DFT results

SevenNet-0 (machine-learned potential) run on C8H9NS (P-1) (remark: doubtful: it includes the strain energy of another functional's geometry) finished: formation enthalpy = -0.14 eV/atom